Simulation summary

hydroxylated monoclinic ZrO2(-111), with 4.5 bridging OH per nm², reaction O-Zr(NMe2)3* + O3 → O-Zr(NMe2)2(NMeCH2-OOOH)* (oxidant's insertion; following O-H* + Zr(NMe2)4 → O-Zr(NMe2)3* + HNMe2; the grafted Zr is bonded to two O of the surface), 1.33 nm² cell | rev-vdW-DF2//r2SCAN+rVV10 (remark: not checked against measurements; a higher saddle may lie on the way; a lower path may exist; an electron probably moves on adsorption; one determinant describes ozone poorly; the surface has already gained unpaired spins) | activation barrier (from the adsorbed state) 1.00 eV